Formula, Case, Theory, Remark, "Mo 3d5/2 BE (vs. E_F, one-point calibration to experiment) [eV]", Binding energy offset of the molybdenum 3d5/2 photoemission peak from the substrate's own peak [eV]
adsorbate-free Mo(110), "surface Mo atom (bonded to 10 Mo, and to Br of the adsorbate; level with the adsorbate-free surface's top heavy atom; one of 4 alike) beside reacted TiBr4 (split into Br2Ti (on Mo) and 2 × Br (on Mo)), coverage 0.89 per nm²", PBEsol ΔSCF on r²SCAN+rVV10 geometries, "its lab check passed, but had no case like this; other products may be lower", 227.71, -0.18